DFT results

Calculations on a Ga atom (neighbours O at 1.85, 1.86, 1.92 and 1.96 Å; nearest metal Ga at 3.03 Å; 3.26 Å from the defect) at interstitial H (charge +1; as a hydroxyl; nearest metals Ga at 2.4 Å, Ga at 2.5 Å, Ga at 2.8 Å, Ga at 3.0 Å and Ga at 3.1 Å) in amorphous form of Ga2O3 with HSE06 on r2SCAN geometries (remark: such values missed their lab check; a learned potential made the glass; includes a lasting rearrangement of the glass) yield a NQCC C_Q for Ga-71 of 16.1 MHz and an electric-field-gradient (EFG) asymmetry η of 0.62.

Calculations on a Ga atom (bonded to 4 O; 3.52 Å from the defect) at an O vacancy (charge 0; the missing O was bonded to 2 Ga and 2 Zn; nearest metals Zn at 2.1 Å, Ga at 2.2 Å, Ga at 2.2 Å, Zn at 2.3 Å and Ga at 3.5 Å) in a-Ga-Zn-O (cation ratio Ga:Zn = 2:1) with LAK on r2SCAN geometries (remark: such values missed their lab check; a learned potential made the glass) yield a NQCC C_Q for Ga-71 of 7.4 MHz.

Calculations on a Ga atom (bonded to 4 O; 2.90 Å from the defect) at an O vacancy holding one H (charge -1; as H on metal; the missing O was bonded to 1 In, 1 Ga and 1 Zn; nearest metals Ga at 1.7 Å, In at 2.0 Å, Zn at 2.2 Å, Ga at 3.2 Å and Ga at 3.7 Å) in a-In–Ga–Zn–O with cation ratio In:Ga:Zn = 1:4:1 with LAK on r2SCAN geometries (remark: such values missed their lab check; a learned potential made the glass; metals trap two of the electrons, and in HSE06 such forms are almost never as stable as charge +1) yield a NQCC C_Q for Ga-71 of 16.9 MHz.

With HSE06 on r2SCAN geometries, we obtain for a Ga atom (bonded to 5 O; 3.38 Å from the defect) at interstitial H (charge -1; as a hydroxyl; nearest metals Ga at 2.3 Å, Ga at 2.7 Å, Ga at 2.7 Å, Ga at 2.7 Å and In at 2.8 Å) in a-In-Ga-O (cation ratio In:Ga = 1:5) (remark: such values missed their lab check; a learned potential made the glass; metals trap two of the electrons, and in HSE06 such forms are almost never as stable as charge +1; includes a lasting rearrangement of the glass) a NQCC C_Q for Ga-71 of 13.4 MHz.

With DFT-r2SCAN, we obtain for a Ga atom (bonded to 4 O; 3.69 Å from the defect) at interstitial H (charge -1; as a hydroxyl; nearest metals Ga at 2.5 Å, Ga at 2.8 Å, Ga at 2.8 Å, Ga at 2.8 Å and Zn at 3.2 Å) in a-Ga-Zn-O (cation ratio Ga:Zn = 5:1) (remark: such values missed their lab check; a learned potential made the glass; metals trap two of the electrons) a NQCC C_Q for Ga-71 of 26.7 MHz and an electric-field-gradient (EFG) asymmetry η of 0.16.